Calculated properties

formula  space group  functional  bulk modulus [GPa]
La2Sc2SnSiO  C2/m  DFT (r2SCAN)  77
NiTcAsO$_{7}$  P-3, no. 147  r2SCAN+U+rVV10  69
ThMgCu  P-62m, no. 189  DFT (r2SCAN)  72
LiAlW$_{2}$N$_{4}$  Pnnm, no. 58  DFT (r2SCAN)  288
SrPdBN  P4/nmm, no. 129  DFT (r2SCAN)  110
Zn$_{2}$Al$_{3}$Sb$_{3}$Te$_{2}$  C2, no. 5  DFT (r2SCAN)  51
InGa5Se4S2  Cm  r2SCAN+rVV10  28
Pb$_{2}$(PO$_{4}$)Cl  P2$_{1}$/c, no. 14  DFT (r2SCAN)  29
Cu$_{5}$Sn$_{4}$  Imm2, no. 44  DFT (r2SCAN)  95
Sc$_{2}$Ti$_{3}$B$_{2}$C$_{4}$  P6$_{3}$/mmc, no. 194  DFT (r2SCAN)  218
spinel LiV$_{2}$O$_{4}$  -  DFT (r2SCAN)  151
LaB3O6  C2/c  DFT (r2SCAN)  128
In$_{32}$GeBi$_{30}$Te  P-43m, no. 215  r2SCAN+rVV10  39
AcAsS  P2$_{1}$/m, no. 11  r2SCAN+rVV10  74
FeNi$_{24}$Ga$_{7}$  Pm-3m, no. 221  DFT (r2SCAN)  204
ScGeTe$_{3}$  R-3, no. 148  r2SCAN+D4  24
Ta$_{2}$FeGe$_{6}$  Immm, no. 71  DFT (r2SCAN)  137
cubic antiperovskite Sr$_{3}$SbN  -  r2SCAN+rVV10  52
K$_{3}$SnPo$_{3}$  P2$_{1}$/c, no. 14  r2SCAN+rVV10  15
Li$_{2}$PbMgSn$_{2}$O$_{8}$  P4$_{3}$2$_{1}$2, no. 96  DFT (r2SCAN)  100
Ti$_{2}$V$_{2}$Mo$_{6}$ZnGe$_{3}$C$_{8}$  Aem2, no. 39  DFT (r2SCAN)  239
Hg2(S2)(SO4)  P21/m  r2SCAN+rVV10  58
Sc2InN  P63/mmc  DFT (PBEsol)  108
La2ON  P4/mmm  DFT (r2SCAN)  134